{"compound": "monoclinic HfO2", "space_group": "P21/c", "system": "Sc on Hf's site next to Ta on Hf's site, charge +1, spin 1/2, about C1 symmetry", "method": "r2SCAN on HSE06 geometries", "total spin population on the Hf atoms [electrons]": -0.04, "total spin population on the O atoms [electrons]": 1.05, "total spin population on the Sc atoms [electrons]": -0.01, "total spin population on the Ta atoms [electrons]": 0.00}